With PBE+D3(BJ), we obtain for a free-standing 2D crystal of Al5InSe3Te3 (remark: doubtful: it includes the strain energy of another functional's geometry) a mixing enthalpy ΔH_mix with respect to In2TeSe and Al2TeSe in the same 2D structure of 5.866 meV per atom.